DFT results

| compound | symmetry | theory | remark | top zone-centre optical mode [cm^-1] |
|---|---|---|---|---|
| V2WCr3 intermetallic | Cmmm, orthorhombic | GGA-PBEsol | without LO-TO splitting | 333 |
| ordered In0.8Ga0.2P0.8As0.2 | I-4m2, tetragonal | PET-MAD-S 1.6 (machine-learned potential) | without LO-TO splitting | 345 |
| Ca4ZrPd5 intermetallic | P4/mmm, tetragonal | PET-MAD-S 1.6 (machine-learned potential) | without LO-TO splitting | 229 |
| Ag5Cu3 intermetallic | I4mm, tetragonal | MACE-MPA-0 (machine-learned potential) | without LO-TO splitting | 182 |
| FeNi2 intermetallic | I4_1/amd, tetragonal | MACE-MPA-0 (machine-learned potential) | without LO-TO splitting | 255 |
| V5Ir4Pt intermetallic | P4/mmm, tetragonal | SevenNet-l3i5 (machine-learned potential) | without LO-TO splitting | 269 |
| SrScHfPt2 intermetallic | I-4m2, tetragonal | MACE-MPA-0 (machine-learned potential) | without LO-TO splitting | 206 |
| VTaO4 | P21/c | PET-OMat-S (machine-learned potential) | without LO-TO splitting | 839 |
| Zn4Ga5Al2 intermetallic | C2/m, monoclinic | PET-OMat-S (machine-learned potential) | without LO-TO splitting | 250 |
| zirconium tin selenide (ZrSn2Se6) | P-31m, trigonal | rVV10 | doubtful: it relaxed to a cell whose proportions differ from the given one's by over 8%; without LO-TO splitting | 217 |
| Hf2ZnC | P63/mmc | GGA-PBEsol | without LO-TO splitting | 594 |
| Zr4AuGa | P4/mcc | GGA-PBEsol | without LO-TO splitting | 228 |
| molybdenum cobalt germanide (MoCoGe) | Pnma, orthorhombic | GGA-PBEsol | without LO-TO splitting | 330 |
| potassium iridium fluoride (KIrF6) | R-3m, rhombohedral | SevenNet-0 (machine-learned potential) | without LO-TO splitting | 608 |
| titanium vanadium aluminum nitride (Ti3VAl2N2) | P3m1, trigonal | GGA-PBEsol | without LO-TO splitting | 628 |
| RhAgTe4 | P2/m | GGA-PBEsol | without LO-TO splitting | 207 |
| Ta2WMo6 | C2/m | EAM (force field) | without LO-TO splitting | 255 |
| Nb4GeC2Sb | P-6m2, hexagonal | GGA-PBEsol | without LO-TO splitting | 631 |
| Y6BS5 | C2/m, monoclinic | GGA-PBEsol | without LO-TO splitting | 454 |
| titanium niobium arsenide (TiNb2As) | I-4, tetragonal | GGA-PBEsol | without LO-TO splitting | 300 |
| potassium sodium iodide (K2NaI3) | Immm, orthorhombic | PET-OMat-S (machine-learned potential) | without LO-TO splitting | 116 |
| Sc2ZnAl2 | P4/mbm | GGA-PBEsol | without LO-TO splitting | 386 |
| Sc5HfZn6 intermetallic | Cmmm, orthorhombic | PET-OMat-S (machine-learned potential) | without LO-TO splitting | 229 |
| ordered PbS0.6Te0.4 | R-3m, rhombohedral | MACE-MPA-0 (machine-learned potential) | without LO-TO splitting | 237 |